First-principles data

HSE06 run on monoclinic O₄Rb₂SrZn₂ [No. 12] finished: calculated band-gap energy = 3.45 eV
r2SCAN+rVV10 run on monoclinic AgCu₈Hg₄Se₈Si₃Te₈ [No. 5] finished: calculated band-gap energy = 0.00 eV
r2SCAN+rVV10 run on AuCu3-type Ge₃U finished: calculated band-gap energy = 0.00 eV [experiment: band gap = 0 eV (a metal, no gap)]
DD-RSH-CAM with spin-orbit coupling run on CuPt-ordered Ga₀.₅Al₀.₅As finished: calculated band-gap energy = 1.88 eV
HSE06 run on orthorhombic indium vanadate [No. 63] finished: calculated band-gap energy = 4.71 eV
r2SCAN run on cubic AsNa₃Se₃ [No. 198] finished: calculated band-gap energy = 2.37 eV
HSE06 run on BaTi4(PO4)6 [R-3] finished: calculated band-gap energy = 4.65 eV
HSE06 run on tetragonal BaP₂Si [No. 122] finished: calculated band-gap energy = 1.42 eV
r2SCAN run on double perovskite O₆OsSr₂Y finished: calculated band-gap energy = 0.97 eV
r2SCANh run on stannite-type CZGS finished: calculated band-gap energy = 1.53 eV [experiment: band gap = 2.25 eV (stannite, 300 K, direct)]
HSE06 run on orthorhombic GeSc₂Te₄ [No. 74] finished: calculated band-gap energy = 1.01 eV
HSE06 run on natisite-type GeNa₂O₅Ti finished: calculated band-gap energy = 5.33 eV
r2SCAN+rVV10 run on monoclinic Bi₃LaO₁₂Ti₃ [No. 7] finished: calculated band-gap energy = 2.83 eV
HSE06 run on monoclinic CaCrLaMoO₆ [No. 7] finished: calculated band-gap energy = 1.49 eV
HSE06 run on strontium oxyapatite (O₂₅P₆Sr₁₀) finished: calculated band-gap energy = 4.04 eV
GW (G₀W₀@r2SCAN) run on monoclinic KLiO₅Si₂ [No. 4] finished: calculated band-gap energy = 8.52 eV